glassy Se$_{0.63}$Sb$_{0.32}$Ge$_{0.05}$ was studied in r2SCAN+rVV10 (remark: a learned potential made the glass), where its Born effective charge averaged over Ge atoms equals 2.52 e, its Born effective charge averaged over Sb atoms equals 3.24 e and its Born effective charge averaged over Se atoms equals -1.85 e.
glassy silicon boron calcium yttrium oxynitride (Si$_{0.53}$B$_{0.22}$Ca$_{0.18}$Y$_{0.07}$O$_{1.02}$N$_{0.437}$) was studied in r2SCAN+rVV10 (remark: a learned potential made the glass), where its Born effective charge averaged over B atoms equals 2.05 e, its Born effective charge averaged over Ca atoms equals 2.42 e, its Born effective charge averaged over N atoms equals -2.16 e, its Born effective charge averaged over O atoms equals -1.85 e, its Born effective charge averaged over Si atoms equals 3.21 e and its Born effective charge averaged over Y atoms equals 3.57 e.